Computed values

compound; space group; system; method; remark; highest zone-center phonon [cm-1]
YPo; P63/mmc, #194; -; DFT-HSE06; without LO-TO splitting; 152
Cd2Zn6S5Te3; P3m1; -; Stillinger-Weber (force field); without LO-TO splitting; 440
Cu5Hg2Al; I4/mmm; -; DFT-HSE06; without LO-TO splitting; 278
Rb6O2ClBr; Cmmm; -; MACE-MPA-0 (machine-learned potential); without LO-TO splitting; 257
RuCo3CuAl3; P4mm, #99; -; MACE-MPA-0 (machine-learned potential); without LO-TO splitting; 365
magnesium tantalate (MgTa2O6); C2/m, #12; -; CHGNet 0.3.0+D3(BJ) (machine-learned potential); without LO-TO splitting; 873
C5H8NO3PS; P21/c; at 4.5 GPa; r²SCAN+D3(BJ); without LO-TO splitting; 3250
Tl4C2Te5Se; C2; -; PET-MAD-S 1.6 (machine-learned potential); without LO-TO splitting; 767
SrScIr2Ga2; P-3m1, #164; -; DFT-PBEsol; without LO-TO splitting; 256
HfBi; P213; -; DFT-r2SCAN; without LO-TO splitting; 155
Ge7S6Se; R-3, #148; -; PET-MAD-S 1.6 (machine-learned potential); without LO-TO splitting; 243
In3Al3As2Sb4; P3m1, #156; -; DFT-PBEsol; without LO-TO splitting; 345